Computed values

La2In [Pnma] by BEEF-vdW => near-Fermi-level density of states (DOS, window half-width ≈ 0.4 eV) 1.265 states/eV per atom